With r2SCAN meta-GGA, we obtain for Zr3Si (space group P42/n) (at 600 K) (remark: metallic, and in good metals electrons carry most of the heat; the lattice part leaves out scattering by electrons, so may be too high) an intragranular κ_lat along the a axis (grain size 100 nm) of 1.9 W/(m K), a lattice thermal conductivity κ_L of an individual 100 nm crystallite along the b axis of 1.9 W/(m K) and a c-axis κ_ph within one 100 nm crystallite of 2.4 W/(m K). Calculations on TlGeS₂ (space group Pnma, no. 62) with r²SCAN and r²SCAN+rVV10 yield a highest polar LO phonon frequency of 433 cm⁻¹. Calculations on As₂O₂Cl₆ (space group P2₁/c, no. 14) with r²SCAN+rVV10 yield a mean on-site interatomic force constant (IFC) for As of 462 N/m, a mean on-site interatomic force constant (IFC) for O of 272 N/m and a mean on-site interatomic force constant (IFC) for Cl of 105 N/m. With HSE06 + SOC, we obtain for p-type transport in Mg₃HfTi₂N₆ (space group C2/m, no. 12) a Seebeck coefficient S at T = 900 K and doping concentration 1e+18 cm⁻³ of 690 μV/K, a Seebeck coefficient S at T = 900 K and doping concentration 1e+19 cm⁻³ of 493 μV/K, a Seebeck coefficient S at T = 900 K and doping concentration 1e+20 cm⁻³ of 302 μV/K and a Seebeck coefficient S at T = 900 K and doping concentration 1e+21 cm⁻³ of 149 μV/K. With r²SCAN+U, we obtain for CaMn₂F₆ (space group P4₂/mnm, no. 136) a 1D u_rms(Ca) at 298 K of 0.102 Å, a 1D u_rms(Mn) at 298 K of 0.095 Å and a 1D u_rms(F) at 298 K of 0.130 Å. With HSE06 + SOC, we obtain for p-type transport in ScSbSe₃ (space group R3m, no. 160) a Seebeck coefficient S at T = 600 K and doping concentration 1e+18 cm⁻³ of 525 μV/K, a Seebeck coefficient S at T = 600 K and doping concentration 1e+19 cm⁻³ of 329 μV/K, a Seebeck coefficient S at T = 600 K and doping concentration 1e+20 cm⁻³ of 152 μV/K and a Seebeck coefficient S at T = 600 K and doping concentration 1e+21 cm⁻³ of 38 μV/K. Calculations on n-type carriers in Ag₃Sn₂Si₃P₆ (space group I4̄3m, no. 217) with r²SCAN + SOC (remark: The undoped crystal's own electrons and holes change the coefficient by 10 μV/K or more up to 10¹⁹ per cm³ at 600 K and up to 10²⁰ at 900 K, and the second set's often at heavier doping and lower temperature too. Those values hang on the gap, and on giving electrons and holes the same relaxation time. r2SCAN usually makes a gap too narrow. HSE06 gives these bands a gap of 0.49 eV) yield a Seebeck coefficient S at T = 300 K and doping concentration 1e+18 cm⁻³ of -478 μV/K, a Seebeck coefficient S at T = 300 K and doping concentration 1e+19 cm⁻³ of -291 μV/K, a Seebeck coefficient S at T = 300 K and doping concentration 1e+20 cm⁻³ of -124 μV/K and a Seebeck coefficient S at T = 300 K and doping concentration 1e+21 cm⁻³ of -49 μV/K. Calculations on SrScO(AsO4) (space group C2/c) (at 300 K) with r2SCAN meta-GGA yield a κ_ph ∥ a of 3.0 W/(m K), a b-direction phonon thermal conductivity k_ph of 2.4 W/(m K) and a c-axis phonon thermal conductivity k_ph of 2.5 W/(m K). With r²SCAN + SOC, we obtain for p-type transport in Sr₂YAlS₅ (space group Cmc2₁, no. 36) a maximum S²σ/τ at 300 K of 4.7 ×10¹⁰ W/(m K² s), a maximum S²σ/τ at 600 K of 11 ×10¹⁰ W/(m K² s) and a maximum S²σ/τ at 900 K of 19 ×10¹⁰ W/(m K² s). Calculations on holes in AgTaF6 (space group P42/mcm) with r²SCAN + SOC (remark: The holes are so heavy that they may hop rather than move in bands, which the calculation assumes) yield a Seebeck coefficient S at T = 900 K and doping concentration 1e+18 cm⁻³ of 852 μV/K, a Seebeck coefficient S at T = 900 K and doping concentration 1e+19 cm⁻³ of 653 μV/K, a Seebeck coefficient S at T = 900 K and doping concentration 1e+20 cm⁻³ of 455 μV/K and a Seebeck coefficient S at T = 900 K and doping concentration 1e+21 cm⁻³ of 255 μV/K. With r2SCAN meta-GGA, we obtain for RhNbO₄ (space group I4₁md, no. 109) (T/K = 300) a frequency at 50% cumulative lattice thermal conductivity for 100 nm grains of 124 cm⁻¹ and a frequency at 90% cumulative lattice thermal conductivity for 100 nm grains of 265 cm⁻¹. With HSE06 + SOC, we obtain for p-type transport in ordered W₀.₅Mo₀.₅S₂ (space group Amm2, no. 38) a Seebeck coefficient S at T = 300 K and doping concentration 1e+18 cm⁻³ of 449 μV/K, a Seebeck coefficient S at T = 300 K and doping concentration 1e+19 cm⁻³ of 255 μV/K, a Seebeck coefficient S at T = 300 K and doping concentration 1e+20 cm⁻³ of 94 μV/K and a Seebeck coefficient S at T = 300 K and doping concentration 1e+21 cm⁻³ of 34 μV/K. With r2SCAN meta-GGA, we obtain for MgMoN2 (space group P63/mmc) a band center of the strongest IR absorption of 579 cm⁻¹, an infrared intensity I_IR of the strongest IR-active phonon of 1101 km/mol, a total IR intensity of 2204 km/mol and a highest polar LO phonon frequency of 798 cm⁻¹. With r2SCAN meta-GGA, we obtain for LuInO3 (space group P63cm) (remark: signs depend on the cell's orientation) an ionic Pockels coefficient r33 of -1.33 pm/V, an ionic Pockels coefficient r51 of 0.67 pm/V and an ionic Pockels coefficient r13 of -0.23 pm/V. Calculations on ordered CuGaTe₀.₅S₁.₅ (space group C2, no. 5) (T/K = 300) with r2SCAN meta-GGA yield a median heat-carrier MFP of 190 nm, a median speed of heat-carrying phonons of 2.6 km/s and a median heat-carrier lifetime of 65 ps. Calculations on n-type carriers in CaTe₂ (space group I4/mcm, no. 140) with HSE06 + SOC yield a Seebeck coefficient S at T = 300 K and doping concentration 1e+18 cm⁻³ of -620 μV/K, a Seebeck coefficient S at T = 300 K and doping concentration 1e+19 cm⁻³ of -423 μV/K, a Seebeck coefficient S at T = 300 K and doping concentration 1e+20 cm⁻³ of -236 μV/K and a Seebeck coefficient S at T = 300 K and doping concentration 1e+21 cm⁻³ of -104 μV/K.